DFT results

When FeGa2O4 [P-3m1, no. 164] is calculated with DFT-HSE06, the net moment is 0.59 μB/atom.
When L12 Ni3Fe (-3% uniaxial strain along [110], other dimensions held) is calculated with DFT (LDA), the net moment is 1.13 μB/atom. Experimentally, unstrained Fe0.25Ni0.75 (Pm-3m) has a saturation moment per atom of 1.22 μB (single crystal, 300 K, atomically ordered, volume magnetization).